Simulation summary

With DFT (PBEsol), we obtain for Zn6MgSe7 in R3m a bulk modulus of 62 GPa. Calculations on AlSc2N3 in Immm with HSE06 hybrid DFT yield a computed band gap of 1.56 eV. With DFT (PBEsol), we obtain for In2Pd3Sc2 in R-3m an energy of formation of -0.75 eV/atom. Calculations on SnCd2GeP4 in I-4 ((100) plane strained biaxially by +3.6%, remaining dimensions unchanged) with HSE06 hybrid DFT yield a computed band gap of 0.97 eV.